We ran r²SCAN+rVV10 on Cd replacing Al in Li3Al2 (R-3m) (under +1% of biaxial strain in the (0001) plane ({111} on the underlying cubic axes), 1 in 14) and found that its near-Fermi-level density of states (DOS, window half-width ≈ 0.4 eV) is 0.197 states/eV per atom. We ran MACE-MPA-0+D3(BJ) (machine-learned potential) on Sb substituting for Se in InGaSeTe (R3m) (under -2.4% of biaxial strain in the (0001) plane (on the ordered crystal's own axes), 1 in 7) and found that its substitutional energy is 1.4 eV. When the Ba2GeSi(010) surface (Amm2) (7.5 Å film) is calculated with GGA-PBEsol, the mean NN distance is 2.928 Å, the geometric slab thickness excluding atomic radii is 4.852 Å and the smallest interatomic separation is 2.487 Å. When the IrAl3(11-20) surface (P6_3/mmc) (8.6 Å film) is calculated with GGA-PBE, the work function is 4.5 eV.